First-principles data

formula, space group, method, remark, energy of mixing from HfO2 and ZrO2 in the Pca21 structure [meV/atom]
monoclinic HZO (HfZrO4), "Pc, #7", HSE03, doubtful: it includes the strain energy of another functional's geometry, 0.416